Simulation summary

[r²SCAN+rVV10] cubic ZrB12(110) on a rhombohedral Ga7Te10(01-12) substrate: shortest distance across = 2.06 Å, interface dipole = 0.09 eV
[r²SCAN with HSE06 band edges] MgNb/amorphous Al2O3 stack (remark: a learned potential made the glass; doubtful): hole barrier = 5.009 eV
[DFT (r2SCAN)] B in place of Si at the interface of TaSi2(10-10) on Si(001), 1.12×10¹⁴ per cm² (remark: a nearly equal site gives another shift; an idealized interface; this method failed its lab check): electron barrier = 0.64 eV, hole barrier = 0.14 eV
[r²SCAN+rVV10] Fddd TiSi2(111) on I-42d AgInTe2(110): shortest distance across = 2.42 Å, interface dipole = 0.17 eV
[DFT (r2SCAN)] InTl/amorphous HfO2 stack (remark: a learned potential made the glass; this method failed a lab check: effective work function on HfO₂): effective work function = 3.943 eV
[r²SCAN+rVV10] cubic ZnS(110) on a cubic C(110) substrate: shortest distance across = 1.82 Å
[hybrid DFT (HSE06)] Ga replacing Si at the interface between Si(111) and SiO2, graded interface structure, 1.95×10¹⁴ cm⁻² (remark: includes band bending; an idealized interface; this method failed its lab check): potential step from the dopant (rise of SiO2's bands against Si's) = 0.17 eV
[r²SCAN+rVV10] tetragonal Nb4O5(100) on a rhombohedral double perovskite Ba2BiSbO6(11-20) substrate (remark: this method failed a lab check: work of separation): work of separation = 3.34 J/m²
[dielectric-dependent PBE0] amorphous Zr0.9Er0.1O1.67N0.19/GaN stack (remark: a learned potential made the glass; 4f levels left out): calculated insulator gap = 4.597 eV
[r²SCAN+rVV10 with HSE06 band edges] rutile-type CoF2(100) with a trigonal SnSe2(0001) overlayer: valence offset (film less substrate) = 1.58 eV, conduction offset (film less substrate) = -2.12 eV
[r²SCAN with HSE06 band edges] NbB2/Ge(111) (remark: this method failed its lab check): electron barrier = 0.70 eV, hole barrier = -0.04 eV
[r²SCAN+rVV10 with HSE06 band edges] tetragonal Ni3P(110) deposited on rhombohedral Bi2Se3(0001) (remark: this method failed a lab check: a barrier's change between two metals on one substrate): hole barrier = 1.02 eV
[r²SCAN+rVV10 with HSE06 band edges] monoclinic ScNbO4(010) with a SiO2(110) (I-42d) overlayer: valence offset (film less substrate) = -0.56 eV, conduction offset (film less substrate) = 2.13 eV
[r²SCAN+rVV10] K(110) in contact with rock salt-type MgO(001): spacing = 3.65 Å
[DFT (r2SCAN)] In/BAs(110): interface energy = 0.84 J/m²
[r²SCAN with HSE06 band edges] crystalline AgTi on amorphous HfO2 with 2 O/nm² between them (remark: a learned potential made the glass; doubtful): hole barrier = 4.179 eV